[HSE06] La2Mn2O5 in Pbam: maximum site-projected spin moment = 3.988 Bohr magnetons
[GAM] Ti2AlSi2 in Immm: heat of formation = -0.78 eV atom⁻¹
[HSE12] LiAg4 in Immm: volume per atom = 17.3 Å³ per atom
[PBEsol] Si10TaTi2V2 in I4/mmm, #139: heat of formation = -0.49 eV atom⁻¹
[MACE-MPA-0 (machine-learned potential)] L10 PtV: C44 = 143.2 GPa, Voigt-Reuss-Hill Poisson ratio ν_VRH = 0.279, v_L (polycrystal) = 5.326 km s⁻¹, isotropic aggregate V_S = 2.949 km s⁻¹, θ_D^el = 403.4 K
[PBEsol] O4V2Zn in I41/amd, #141, at 6 gigapascals: magnetization M = 0.00 Bohr magnetons per atom
[PBEsol] NbO5Sb in P4/nmm, #129: calculated direct gap E_g,dir = 2.202 eV
[MACE-MPA-0 (machine-learned potential)] BaO2Pb in P4/mmm, #123: lowest q = 0 optical phonon frequency ν_opt (minus sign if imaginary) = -260.6 cm^-1